DFT results

Mn3P, (001) surface slab, thickness ~9 Å, V replacing the outermost Mn atoms
functional: r²SCAN
remark: doubtful
net magnetic moment μ: 1.1 μB per atom